{"formula": "α-cristobalite SiO2(101) surface with 4.9 single silanol groups per nm²", "case": "band of the bend of OH bonded to Hf (one mode per cell) at the reacting site after the step O-Hf(OMe)3* + H2O → O-Hf(OH)(OMe)2* + MeOH (earlier: Hf(OMe)4 monomer binds at O-H and loses OMe as MeOH), simulation cell of 1.6 nm²", "xc": "r²SCAN+rVV10", "remark": "not checked against measurements; the product may have lower forms; less sure, as it couples to atoms that were held", "per-cell infrared absorption intensity for light polarized normal to the surface [km/mol]": 6.7}